r2SCAN meta-GGA gives the (10-11) surface of Ni3InSn (R-3m) (no spin) a work function Φ of 4.4 eV.

r2SCAN+rVV10 with HSE06 band edges predicts that the hexagonal scandium diboride (112̄0)/orthorhombic AlGaN₂ (100) [wurtzite (11-20)] interface (remark: this method failed a lab check: a barrier's change between two metals on one substrate) has a barrier height ΦBn of 1.25 eV and a barrier height ΦBp of 3.14 eV.

r2SCAN+rVV10 predicts that rhombohedral cadmium chloride (0001) on a cubic silicon (111) substrate has a d_min (film–substrate) of 3.68 Å.

r2SCAN+rVV10 with HSE06 band edges gives the cubic HoRh (100)/cubic aluminum antimonide (100) interface, lattice match 2 (remark: this method failed a lab check: a barrier's change between two metals on one substrate; 4f levels left out) a barrier height ΦBn of 0.998 eV and a barrier height ΦBp of 0.557 eV.

r2SCAN+rVV10 with HSE06 band edges gives the cubic lanthanum hexaboride (111)/trigonal lanthanum oxide (0001) interface (remark: this method failed a lab check: a barrier's change between two metals on one substrate) a barrier height ΦBn of 1.72 eV and a barrier height ΦBp of 3.56 eV.

r2SCAN with HSE06 band edges gives Mo2C on GaP(110) (remark: this method failed a lab check: a barrier's change between two contacts on one III–V crystal; this method failed a lab check: a barrier's change between two nitrides or other such compounds on Si or Ge) a barrier height ΦBn of 1.13 eV and a barrier height ΦBp of 1.10 eV.

r2SCAN with HSE06 band edges gives a zirconium nitride/boron arsenide (110) Schottky junction (remark: this method failed a lab check: a barrier's change between two contacts on one III–V crystal; this method failed a lab check: a barrier's change between two nitrides or other such compounds on Si or Ge) a barrier height ΦBn of 1.37 eV and a barrier height ΦBp of 0.395 eV.

r2SCAN+rVV10 gives Pm-3m CuAu3(100) on Fm-3m LiF(100) (remark: this method failed a lab check: work of separation) a separation work of 0.491 J/m^2.